Calculated properties

Crystal & System & Functional & Remark & Result \\
\hline
uncovered W(100) substrate & one impact of a neutral 8 eV He atom, incident along the normal, on a line that passes 0.70 Å from W at the top and 1.57 Å from W 1.5 Å below the top, slab at 0 K, depths below the host's highest atom, negative above it & r2SCAN molecular dynamics & one trajectory, not a mean & kinetic energy of the projectile (at 19.9 fs) 6.47 eV; kinetic energy of the projectile (at 23.6 fs) 6.72 eV; kinetic energy of the projectile (at 30.6 fs) 7.33 eV; kinetic energy of the projectile (at 37.5 fs) 7.51 eV; kinetic energy of the projectile (at 44.3 fs) 7.61 eV; kinetic energy of the projectile (at 51.1 fs) 7.64 eV \\
uncovered Pt(111) substrate & one impact of a neutral 6.8 eV Xe atom, incident at 45° from the normal, on a line that passes 1.34 Å from Pt at the top and 1.03 Å from Pt at the top, slab at 0 K, depths below the host's highest atom, negative above it & r2SCAN molecular dynamics & one trajectory, not a mean & kinetic energy of the projectile (at 133.1 fs) 2.96 eV; kinetic energy of the projectile (at 193.1 fs) 3.29 eV; kinetic energy of the projectile (at 250.3 fs) 3.65 eV; kinetic energy of the projectile (at 278.4 fs) 3.62 eV; kinetic energy of the projectile (at 335.1 fs) 3.54 eV \\
clean Si(100) surface with the p(2×2) buckled-dimer reconstruction & one impact of a neutral 5 eV H atom, incident along the normal, aimed at a point 0.1 Å from the highest Si atom, on a line that passes 0.10 Å from Si at the top and 1.82 Å from Si 1.4 Å below the top, slab at 0 K, depths below the host's highest atom, negative above it & r2SCAN molecular dynamics & one trajectory, not a mean & kinetic energy of the projectile (at 0.3 fs) 5.13 eV; kinetic energy of the projectile (at 2.3 fs) 5.57 eV; kinetic energy of the projectile (at 4.1 fs) 7.30 eV; kinetic energy of the projectile (at 5.8 fs) 6.38 eV; kinetic energy of the projectile (at 6.9 fs) 0.12 eV; kinetic energy of the projectile (at 8.7 fs) 6.66 eV \\